Zr3Mn intermetallic (space group Immm, No. 71) was studied in DFT-r2SCAN, where its density of electronic states at εF equals 0.97 per eV per atom.